{"formula": "Pr3SbO7", "sg": "Cmcm, No. 63", "xc": "DFT-r2SCAN", "remark": "4f moments left out", "net spin moment [μB per atom]": 0.00}
{"formula": "FeAlF5 (iron aluminum fluoride)", "sg": "Immm, No. 71", "xc": "r2SCAN+U", "net spin moment [μB per atom]": 0.00}
{"formula": "Na2ZnSiS4", "sg": "I-4", "xc": "DFT-HSE06", "net spin moment [μB per atom]": 0.00}
{"formula": "Tm4Rh7Ge6 (thulium rhodium germanide)", "sg": "Im-3m, No. 229", "xc": "DFT-r2SCAN", "remark": "4f moments left out", "net spin moment [μB per atom]": 0.00}